hexagonal BaCuBi (space group P-6m2), Bi_Cu^{0} defect, relative to the pure elements, supercell of 24 atoms | HSE06 (remark: doubtful: it includes the strain energy of another functional's geometry) | formation energy 0.44 eV